{"formula": "CuAu-I ordered In0.5Ga0.5As", "case": "beryllium-tellurium pair (Be_Ga–Te_As), alternating In and Ga (001) planes (real alloy largely random), charge state 0", "xc": "r2SCAN", "remark": "such values missed their lab check, which had only other elements; one k-point can split like atoms by about 0.3 eV", "initial-state Ga 2p binding-energy shift from the perfect crystal (one atom 3.5 Å from the defect's centre) [eV]": 0.23, "initial-state In 3d binding-energy shift from the perfect crystal (mean over 2 atoms 3.5 Å from the defect's centre) [eV]": 0.21, "initial-state Ga 2p binding-energy shift from the perfect crystal (mean over 2 atoms 4.2 Å from the defect's centre) [eV]": -0.01, "initial-state In 3d binding-energy shift from the perfect crystal (one atom 4.3 Å from the defect's centre) [eV]": -0.03, "initial-state In 3d binding-energy shift from the perfect crystal (mean over 2 atoms 5.0 Å from the defect's centre) [eV]": -0.08, "initial-state Ga 2p binding-energy shift from the perfect crystal (one atom 5.1 Å from the defect's centre) [eV]": -0.09}